## SrVSbO₆ (Cm, no. 8)
DFT (r2SCAN) results
density: 4.725 g/cm3
average nearest-neighbor distance: 1.909 Å
lattice constant a: 9.567 Å
b lattice parameter: 3.840 Å
lattice constant c: 7.462 Å
lattice angle β of the conventional cell: 114.0 degrees

## BaSnTi2O6 (P4mm), N substituting for O (site 4 of 4), 1 in 24
DFT (PBEsol) results
substitutional energy: 4.55 eV

## AlNbC₂ (R3̄m, no. 166)
DFT (r2SCAN) results
density of states N(E) averaged over approximately EF ± 0.2 eV: 0.153 states/eV per atom
average electron speed at the Fermi level: 7.246 10⁵ m/s

## Ta₃Mo (Pmma, no. 51), (100) facet, film 4.6 angstroms in thickness
vdW-DF-cx results
remark: doubtful: it includes the strain energy of another functional's geometry
γ_surf: 3.08 J/m²

## Bi₅SbS₉ (Cm, no. 8)
MACE-MPA-0+D3(BJ) (machine-learned potential) results
enthalpy of formation: -0.46 eV per atom

## Pt₂Ni₃Al₅ (P4/mmm, no. 123), (110) facet, film 4.2 angstroms in thickness
DFT (r2SCAN) results
density of states N(E) averaged over approximately EF ± 0.2 eV: 0.583 states/eV per atom

## La₂Fe₂P₂N (C2/m, no. 12), (110) facet, film 6.9 angstroms in thickness
DFT (r2SCAN) results
average nearest-neighbor distance: 2.088 Å
distance between the top and bottom atomic planes of the slab: 6.071 Å
minimum atomic pair distance r_min: 1.724 Å

## CaIn₃Bi₂ (C2/c, no. 15), (001) facet, film 4.5 angstroms in thickness
DFT (r2SCAN) results
density of states N(E) averaged over approximately EF ± 0.2 eV: 0.435 states/eV per atom

## Mo3Pb (Pm-3n)
TM results
density of states N(E) averaged over approximately EF ± 0.4 eV: 0.641 states/eV per atom

## PbGeSn₄S₄TeSe (Cm, no. 8)
PET-MAD-S 1.6 (machine-learned potential) results
maximum zone-centre phonon frequency ω_max of the modelled cell: 244.9 cm⁻¹

## TiCo₂As₂ (P3̄m1, no. 164)
DFT (r2SCAN) results
lattice constant a: 3.779 Å
lattice constant c: 5.868 Å
density: 7.223 g/cm3
average nearest-neighbor distance: 2.337 Å
average distance from Ti to its 6 nearest neighbors: 2.639 Å

## Ta2SnO6 (C2/m), (010) surface, 7.7 Å film
hybrid DFT (HSE06) results
calculated band gap: 3.68 eV

## Hf2VN3 (P-3m1), Ta substituting for V, 1 in 4
MS-PBEl results
remark: doubtful
density of states N(E) averaged over approximately EF ± 0.4 eV: 0.430 states/eV per atom

## Sr2NiO3Cl (P4/nmm), (100) surface, 5.7 Å film
hybrid DFT (HSE06) results
calculated band gap: 0.00 eV

## Pd3Au3Ga2 (P-62m), (10-10) surface, 6.1 Å film
PET-MAD-S 1.6 (machine-learned potential) results
γ_surf: 1.23 J/m²

## Sc₂TiRh₅B₂ (P4/mbm, no. 127), Ta_Sc defect, 1/8 substitution
r2SCAN+SOC results
density of states N(E) averaged over approximately EF ± 0.4 eV: 0.367 states/eV per atom